DFT results

r2SCAN gives Al$_{2}$SeS$_{2}$ in Cc, monoclinic a self-trapping energy E$_{ST}$ of a hole of 0.13 eV and a separation between the STH level and the top of the valence band of 0.60 eV. r2SCAN predicts that zinc hafnium nitride (ZnHfN$_{2}$) in P3m1, trigonal (remark: no self-trapped carrier was found) has a self-trapping energy E$_{ST}$ of a hole of 0.00 eV. r2SCAN gives magnesium indium gallium oxide (MgInGaO$_{4}$) in R3m, rhombohedral a self-trapping energy E$_{ST}$ of a hole of 1.03 eV, a separation between the STH level and the top of the valence band of 2.71 eV and an O-centered hole polaron level depth of 2.71 eV. r2SCAN gives AgCu$_{2}$AsS$_{4}$ in Pmn2$_{1}$, orthorhombic (remark: no self-trapped carrier was found) a self-trapping energy E$_{ST}$ of a hole of 0.00 eV. r2SCAN gives Cd$_{2}$Si$_{2}$As$_{3}$P in C2, monoclinic (remark: no self-trapped carrier was found) a self-trapping energy E$_{ST}$ of a hole of 0.00 eV. r2SCAN+rVV10 predicts that ordered Mg$_{0.75}$Cd$_{0.25}$S in Cmmm, orthorhombic (remark: no self-trapped carrier was found) has a self-trapping energy E$_{ST}$ of a hole of 0.00 eV. r2SCAN predicts that magnesium orthotellurate in R3, rhombohedral has a self-trapping energy E$_{ST}$ of a hole of 0.98 eV, a separation between the STH level and the top of the valence band of 2.34 eV and an O-centered hole polaron level depth of 2.34 eV. r2SCAN+rVV10 predicts that Pb3TiO5 in P21/m (remark: no self-trapped carrier was found) has a self-trapping energy E$_{ST}$ of a hole of 0.00 eV. r2SCAN gives copper magnesium indium selenide (CuMg$_{2}$InSe$_{4}$) in Cm, monoclinic (remark: no self-trapped carrier was found) a self-trapping energy E$_{ST}$ of a hole of 0.00 eV. r2SCAN+rVV10 predicts that MgHg4Te5 in I-4m2 (remark: no self-trapped carrier was found) has a self-trapping energy E$_{ST}$ of a hole of 0.00 eV. r2SCAN gives Mg7Al22O40 in Cm a self-trapping energy E$_{ST}$ of a hole of 1.163 eV and a separation between the STH level and the top of the valence band of 2.51 eV. r2SCAN+rVV10 predicts that ordered Ge$_{0.5}$Si$_{0.5}$S$_{2}$ in I222, orthorhombic (remark: no self-trapped carrier was found) has a self-trapping energy E$_{ST}$ of a hole of 0.00 eV. r2SCAN+rVV10 predicts that SrAlSiN$_{3}$ in P2$_{1}$, monoclinic (remark: no self-trapped carrier was found) has a self-trapping energy E$_{ST}$ of a hole of 0.00 eV. r2SCAN gives ScB$_{3}$O$_{6}$ in Ibam, orthorhombic a self-trapping energy E$_{ST}$ of a hole of 0.487 eV and a separation between the STH level and the top of the valence band of 2.29 eV. r2SCAN predicts that Ga$_{2}$Si$_{2}$O$_{7}$ in C2/m, monoclinic has a self-trapping energy E$_{ST}$ of a hole of 1.28 eV, a separation between the STH level and the top of the valence band of 3.16 eV and an O-centered hole polaron level depth of 3.16 eV. r2SCAN predicts that beta-C2S has a self-trapping energy E$_{ST}$ of a hole of 1.17 eV, a separation between the STH level and the top of the valence band of 2.79 eV and an O-centered hole polaron level depth of 2.79 eV.